DFT results

We ran r²SCAN on LiSi2N3 (Cmc21) and found that its share of the strongest infrared line between 770 and 1250 cm⁻¹ in the strength of all is 21 %, its strength of the strongest infrared line between 770 and 1250 cm⁻¹ is 1465 km/mol per formula unit and its strength per volume of all the infrared lines between 770 and 1250 cm⁻¹ is 87.27 km/mol per Å³. When lithium disilicate (Ccc2) is calculated with r²SCAN, the share of the strongest infrared line between 770 and 1250 cm⁻¹ in the strength of all is 16 %, the strength of the strongest infrared line between 770 and 1250 cm⁻¹ is 957 km/mol per formula unit and the strength per volume of all the infrared lines between 770 and 1250 cm⁻¹ is 33.46 km/mol per Å³. We ran r²SCAN on LiBO2 (Pca21) and found that its share of the strongest infrared line between 770 and 1250 cm⁻¹ in the strength of all is 14 %, its strength of the strongest infrared line between 770 and 1250 cm⁻¹ is 461 km/mol per formula unit and its strength per volume of all the infrared lines between 770 and 1250 cm⁻¹ is 82.41 km/mol per Å³.